Computed values

the reaction Ti(CH3)2Cp2(g) + Si2H6(g) → TiSi2(s) + 2 CpH(g) + 1/2 C2H4(g) + 2 H2(g) + CH4(g) by r2SCAN+rVV10//rev-vdW-DF2 (remark: this method missed its lab check, putting depositions too far uphill) → electronic reaction energy -0.07 eV, reaction free energy with each gas at 1 bar (200 °C) -2.20 eV, reaction free energy with each gas at 1 bar (300 °C) -2.63 eV, reaction free energy with each gas at 1 bar (400 °C) -3.06 eV